Si, substitutional Sn atom paired with a substitutional In atom, net spin 1 μB at charge 0 and 0 μB at charge -1 by DD-r2SCAN + one-dimensional multiphonon theory with HSE06 coupling (remark: the pair isn't bound at some charges; from an extrapolated curve; other routes probably dominate; such values missed their lab check badly, and real capture can be far faster) => direct non-radiative multiphonon capture cross-section for electrons at 300 K, defect initially in charge state 0 1.8e-23 cm², direct MPE hole capture cross section at 300 K (initial charge -1) 4.5e-15 cm²
the aqueous cleavage of the Si-O bond of SiF3-OSi(OH)F2 (a cluster model of SiO2) by HF2⁻, 3 further explicit waters, etchant at 1 mol/L, an alternative to the lowest path found, associative path by LC-ωPBE-D3(BJ)/SMD//B3LYP-D4 (remark: this method missed its lab check; rough, as a constrained structure stands in for a saddle) => largest free energy barrier at 25 °C measured from the reactants or any preceding minimum 38.7 kJ/mol
TiSi2(111) surface reaction SiH3N(CH3)2* → SiH2N(CH3)2* + H* (C54 structure, Si-terminated slab, 10.3 at./nm² of preadsorbed Cl), 1.36 nm² cell by harmonic transition-state theory on RPBE//rev-vdW-DF2 (remark: the surface itself rearranges; the layer rearranges into a lower form than its reference; it may split as it lands; the layer has a lower arrangement that the search missed; counts from the reactant's rearranged layer; the top may be too high, as its layer is in a higher form than the reactant's; may include a further rebuilding of the surface; may be too fast, as any rise to the separated fragments isn't counted; the reactant is unbound in this method, so this means little) => decadic logarithm of the forward rate coefficient in s⁻¹ at 200 °C -10.3, decadic logarithm of the forward rate coefficient in s⁻¹ at 300 °C -6.3, decadic logarithm of the forward rate coefficient in s⁻¹ at 400 °C -3.4
oxygen vacancy in amorphous indium–gallium–zinc oxide (In:Ga:Zn atomic ratio 3:1:1), 30 sampled sites that can trap electrons, Fermi level at the conduction band minimum by r²SCAN (remark: a learned potential made the glass; not checked against measurements) => fraction of sites for which q = +2 is the stable charge state 97 %, fraction of sites for which q = 0 is the stable charge state 3 %
Ga vacancy near the interface of coherently strained Al0.5Ga0.5N on GaN(0001), 1.6 Å into the GaN from interface 2, the N face, (000-1), of GaN against Al0.5Ga0.5N, at a site bonded to 4 N by HSE06 (remark: one site in one model; the defect moves or rebonds away from this site; not converged with the cell's size; this method missed its lab check) => +4/+3 CTL relative to the GaN VBM 0.04 eV, Ec − E(+4/+3), GaN 3.17 eV, +4/+3 CTL relative to the Al0.5Ga0.5N VBM 0.35 eV, Ec − E(+4/+3), Al0.5Ga0.5N 3.80 eV, +3/0 CTL relative to the GaN VBM 0.84 eV, Ec − E(+3/0), GaN 2.37 eV
H2 adsorbed on Ru(10-15) precovered with 2.4 Me-amd per nm², 1.69 nm² cell, Me-amd: N,N'-dimethylacetamidinate by rev-vdW-DF2 (remark: this method missed its lab check on clean surfaces; an adsorbed state may be short-lived; it may split as it lands; the clean surface's cell may differ in width) => weakening of adsorption relative to the clean surface (positive if weaker) 0.17 eV
TiAlN2 (I41/amd), Sb on Ti's site, an ordered alloy by r²SCAN (remark: not checked against measurements) => dissolution energy of Sb with elemental bulk Sb and Ti as reference states 8.45 eV
bare monoclinic HfO2(-111) slab, one impact of a neutral 25 eV Kr atom, incident along the normal, on a line that passes 0.80 Å from O 1.2 Å below the top and 1.59 Å from Hf 1.2 Å below the top, slab at 0 K, depths below the host's highest atom, negative above it by r2SCAN molecular dynamics (remark: one trajectory, not a mean) => potential energy change ΔV at 1.3 fs along the trajectory -0.04 eV, potential energy change ΔV at 9.8 fs along the trajectory -0.06 eV, potential energy change ΔV at 18.4 fs along the trajectory 0.11 eV, potential energy change ΔV at 27 fs along the trajectory 1.37 eV, potential energy change ΔV at 35.7 fs along the trajectory 5.84 eV, potential energy change ΔV at 47.2 fs along the trajectory 12.32 eV
amorphous phase of In-Ga-Zn-O with 2:1:2 cation stoichiometry, O atom (neighbours Ga at 1.87 Å (which has 4 O), Zn at 2.04 Å (4 O), In at 2.14 Å (5 O), In at 2.38 Å (6 O)), defect-free, quenched sample 5, 1 eV broadening, energy scale calibrated to ZnO's measured peak by r2SCAN with a full core hole (remark: not checked against measurements; a learned potential made the glass) => height of the only peak in the O K-edge absorption cross-section 1.40 Mb
amorphous In-Ga-Zn oxide (In:Ga:Zn = 4:1:1), H atom (neighbours Zn at 1.75 Å (which has 4 O), Ga at 1.80 Å (4 O), In at 2.40 Å (4 O); nearest O at 2.52 and 2.55 Å) at an O vacancy with one H 3.5 Å away (charge 0; as H on metal; the missing O was bonded to 2 In, 1 Ga and 1 Zn; the metals nearest to the vacant site are Zn at 1.9 Å, In at 1.9 Å, Zn at 2.7 Å, In at 2.7 Å and In at 3.5 Å) by LAK on r2SCAN geometries (remark: a learned potential made the glass; it may ionize in a larger cell; this form is never the stable one in HSE06) => atomic s spin population ρs in the PAW sphere 0.008 electrons
bare Si0.5Ge0.5(100) in the p(2×2) buckled-dimer reconstruction, Al atom (bonded to 2 C and Cl, and to Ge of the surface) of intact adsorbed AlMe2Cl, coverage 0.82 per nm² by PBEsol ΔSCF on r2SCAN+rVV10 geometries (remark: not checked against measurements; one random arrangement of the alloy; at best metastable, as a reacted form is lower) => shift in Al 2p3/2 binding energy from that of Al bonded to 2 C and Cl in gas-phase dimethylaluminum chloride (DMAC) -2.53 eV
polar orthorhombic (Pca21) Hf0.5Zr0.5O2 with Mg on 3.12% of the cation sites and Ta on 6.25% of the cation sites, stress-free, one quasi-random Zr15Hf14Ta2MgO64 cell, single domain, axis 1 the long one and 3 along the polarization as counted from fluorite by GGA-PBEsol (remark: not checked against measurements) => elastic stiffness constant C44 84 GPa, elastic stiffness constant C55 85 GPa, elastic stiffness constant C66 122 GPa
amorphous phase of In-Ga-Zn-O with 1:4:1 cation stoichiometry, O atom (bonded to 1 In, 1 Ga and 1 Zn; 3.25 Å from the defect) at an O vacancy holding one H (charge +1; as H on metal; the missing O was bonded to 1 In and 2 Ga; nearest metals Ga at 2.1 Å, In at 2.5 Å, Ga at 2.6 Å, Ga at 3.2 Å and Ga at 3.4 Å) by HSE06 on r2SCAN geometries (remark: such values missed their lab check; a learned potential made the glass) => ¹⁷O NMR quadrupolar coupling parameter C_Q 5.78 MHz
elementary step WO2(C2H5)Cl* + H* → WO2Cl* + C2H6* on W(110) by harmonic transition-state theory on r2SCAN+rVV10//rev-vdW-DF2 (remark: the same calculation in rev-vdW-DF2 missed its lab check on barriers) => 200 °C forward rate constant per site at unit coverages, log10(k/s⁻¹) -4.0, 300 °C forward rate constant per site at unit coverages, log10(k/s⁻¹) -0.9, 400 °C forward rate constant per site at unit coverages, log10(k/s⁻¹) 1.2, log10 of the reverse rate constant in s⁻¹ at 300 °C, per site at unit coverages 1.6
reaction Ni(CH3C(O)CHC(CH2)O)(acac)* → Ni(acac)* + CH3C(O)CHC(CH2)O* on Al-terminated Ni2Al3(10-11), acac: acetylacetonate by r2SCAN+rVV10//rev-vdW-DF2 (remark: the same calculation in rev-vdW-DF2 missed its lab check; the barrier may be far too high, as the path may not begin at the reactant's lowest pose) => activation energy from the adsorbed reactant 1.12 eV
HfZrO4 (Cmmm), Ce substituting for Hf by HSE06 => d_min(Ce–O), q = 0 2.19 Å, off-centre displacement of the Ce atom at charge 0 0.00 Å, d_min(Ce–O), q = -1 2.27 Å, off-centre displacement of the Ce atom at charge -1 0.00 Å
a-In-Ga-O (cation ratio In:Ga = 1:1), O atom (neighbours Ga at 1.82 Å (which has 4 O), Ga at 1.87 Å (4 O), In at 2.14 Å (5 O); 2.8 Å from the defect) at an O vacancy (charge +1; the missing O was bonded to 1 In and 2 Ga; nearest metals Ga at 1.6 Å, In at 2.1 Å, Ga at 2.8 Å, In at 3.4 Å and Ga at 3.5 Å) by LAK on r2SCAN geometries (remark: not checked against measurements; a learned potential made the glass) => oxygen-17 isotropic hyperfine coupling (HFC) -47.5 MHz, ¹⁷O hyperfine coupling Axx (smallest-magnitude principal value) -40.5 MHz, ¹⁷O hyperfine principal value (intermediate in magnitude) -40.6 MHz, principal ¹⁷O hyperfine coupling constant of largest magnitude -61.4 MHz
amorphous In-Zn oxide (In:Zn = 1:1), hydroxyl's O at interstitial H (charge -1; with two electrons trapped on metals) by r²SCAN (remark: such values missed their lab check; a learned potential made the glass; most sites may ionize in a larger cell; some sites aren't minima in HSE06; most sites include a lasting rearrangement of the glass; most sites are probably less stable than at charge +1) => 30-site mean of the magnitude of C_Q = eQV_zz/h for O-17 5.25 MHz, minimum magnitude of the ¹⁷O quadrupolar coupling constant C_Q over 30 sites 2.66 MHz, ¹⁷O NMR quadrupolar coupling magnitude abs(C_Q), highest of 30 sites 7.03 MHz, ¹⁷O C_Q magnitude std. dev. (1σ, 30 sites) 1.15 MHz, site-averaged ¹⁷O quadrupolar coupling magnitude abs(C_Q) over 4 sites bonded to 2 In 6.15 MHz, unsigned ¹⁷O QCC (C_Q), avg. of the 8 O(2 In, 1 Zn) sites 4.72 MHz
(OH + H)/GaN(10-10) at full coverage (one OH atop each surface Ga, one H atop each surface N), band of the symmetric Ga-N stretch of NH bonded to three Ga (7 modes per cell), 1.0 nm² cell by GGA-PBEsol => d_avg of the bonds involved in the stretching mode 1.945 Å
gas-phase dissociation Sc(NH2)(OiPr)2 → Sc(NH2)(OiPr) + OiPr by PBE0-D3(BJ)//ωB97X-D3(BJ) (remark: not checked against measurements) => bond dissociation energy D_0 4.88 eV
pristine TiO2-terminated (001) facet of SrTiO3 in its tetragonal phase, etch step ClF3(g) → Cl (on 2 O) + 3 F (each on 1 Ti) (ClF3 breaking its Cl-F bond), 1.21 nm² cell by rev-vdW-DF2//r2SCAN+rVV10 (remark: not checked against measurements; a lower path may exist) => activation barrier relative to the adsorbed state 0.17 eV, ETS − E_separated reactants -2.01 eV, activation barrier in the reverse direction 2.92 eV
cubic Mg3CdTe4 (P-43m), Sb substituting for Mg, an ordered alloy by r2SCAN+rVV10 with HSE06 band edges => ZPL position for hole capture by a center of charge 0 1.72 eV, dFC (hole capture, initial charge state 0) 0.79 eV, average phonon energy for hole capture in charge state 0 11 meV, lower bound on the Huang–Rhys factor S for hole capture in charge state 0 72.0, ΔEb (classical, nonradiative hole capture, q = 0) 0.27 eV, PL FWHM (300 K, hole capture, initial charge 0) 0.48 eV
H diffusion in bulk Mo by r2SCAN+rVV10 (remark: the same calculation in r2SCAN missed its lab check) => migration barrier of interstitial H 0.17 eV
GaAs(100)-(2 × 2) As-dimer surface, each dimer holding one H, etch step *Ga + *AsH + HCl(g) + H2O(g) → *Ga-Cl + *AsH-H + H2O(g) (HCl splitting its H-Cl bond over Ga and AsH, with H2O as the proton's relay), 1.28 nm² cell by HSE06-D3(BJ)//r2SCAN+rVV10 (remark: not checked against measurements) => co-adsorption energy of both molecules before reaction (negative if bound) -0.79 eV, ΔE_rxn (separated reactants → separated products) -0.57 eV, ΔE_rxn (separated reactants → adsorbed products, before desorption) -0.91 eV, product desorption energy 0.34 eV
diffusion of the Co vacancy along the coincidence interface of B20 CoSi(001) with Ti(0001), matched at 6:15 surface cells, rotated by 0°, Ti strained by 3.4% and -0.5% by RPBE (remark: the same calculation in r2SCAN missed its lab check; an idealized interface; metastable, as the host can rebuild around the defect; not relaxed in its magnetic state; the saddle's electronic state is unsure; the interface was relaxed in a higher electronic state) => migration barrier along the easiest direction, referenced to bulk -0.65 eV, migration barrier in the easiest direction minus the bulk's, plus the segregation energy -0.98 eV
alpha-Al2O3 (R-3c), Cl substituting for O paired with C substituting for O, charge 0, spin 1/2, about C1 symmetry, nucleus: Cl with 4 Al at 2.15 to 2.28 Å, part of the defect, 2.62 Å from the atom with the most spin by HSE06 (remark: the isotropic part lacks core polarization; in a test radical the isotropic part was over 25% off the all-electron value) => chlorine-35 hyperfine interaction principal value closest to zero 51.9 MHz, ³⁵Cl principal hyperfine coupling constant of intermediate magnitude 52.2 MHz, ³⁵Cl HFC tensor principal component (largest in magnitude) 73.4 MHz
Ga2O3 in the amorphous phase, O atom (bonded to 3 Ga; 3.92 Å from the defect) at an O vacancy holding one H (charge -1; as H on metal; the missing O was bonded to 3 Ga; nearest metals Ga at 1.4 Å, Ga at 1.5 Å, Ga at 2.6 Å, Ga at 2.8 Å and Ga at 3.4 Å) by LAK on r2SCAN geometries (remark: such values missed their lab check; a learned potential made the glass; the structure isn't a minimum in HSE06; metals trap two of the electrons) => ¹⁷O NMR quadrupolar coupling parameter C_Q -4.33 MHz
Ga vacancy near the interface of coherently strained Al0.25Ga0.75N on GaN(0001), 3.6 Å into the GaN from interface 1, the Ga face, (0001), of GaN against Al0.25Ga0.75N, at a site bonded to 4 N by HSE06 (remark: one site in one model; a metastable level; the defect moves or rebonds away from this site; a broken-symmetry spin state; this method missed its lab check) => +2/+1 CTL relative to the GaN VBM 0.95 eV, Ec − E(+2/+1), GaN 2.26 eV, +2/+1 CTL relative to the Al0.25Ga0.75N VBM 1.19 eV, Ec − E(+2/+1), Al0.25Ga0.75N 2.52 eV
gas-phase reaction SiCl(CH3)3 + Si(OH)(OSiH3)3 → Si(OH)(CH3)3 + SiCl(OSiH3)3, second reactant: a molecular model of a lone silanol; surface modeled: silica by ωB97X-D3(BJ) => ΔS_rxn at 298 K and 1 bar 4.5 J/(mol K)
the reaction H2* → 2 H* on Ir(111) precovered with 1.2 (Cp) per nm², 1.61 nm² cell by harmonic transition-state theory on rev-vdW-DF2 (remark: this method missed its lab check on clean surfaces' barriers; the saddle is mainly another motion than the bond's breaking) => decadic logarithm of the forward rate coefficient in s⁻¹ at 200 °C 11.0, decadic logarithm of the forward rate coefficient in s⁻¹ at 300 °C 11.3, decadic logarithm of the forward rate coefficient in s⁻¹ at 400 °C 11.5, log10 of the reverse rate constant in s⁻¹ at 300 °C, per site at unit coverages 5.8, log10 of the probability of reaction per impinging gas molecule at 300 °C, provided the layer does not block it -1.0
H_i in a-In-Zn-O (In:Zn = 1:3), 153-atom sample no. 3, Fermi level at the conduction band minimum, against ½H2 by DD-PBE0 (remark: a learned potential made the glass; the activation energy is too high, to judge by measurements) => combined formation (lowest) and long-range migration energy, E_f + Eb, in the +1 charge state 0.13 eV
anatase polymorph of TiO2 with 1 Zn and 1 W incorporated substitutionally at Ti sites for every 16 formula units, lowest arrangement found, stress-free, space group Pmm2, the ideal anatase cell's axes a ≤ b by LDA (remark: the same calculation in r2SCAN+rVV10 missed its lab check) => polar soft-mode frequency ωSM along a 125 cm⁻¹, soft-mode frequency along the b axis 246 cm⁻¹, frequency of the c-polarised soft phonon 330 cm⁻¹, relative weight of the soft mode in the phonon part of the permittivity (E ∥ a) 0.18, relative contribution of the soft mode to the lattice dielectric constant along b 0.50, soft-mode share of the c-axis lattice permittivity 0.23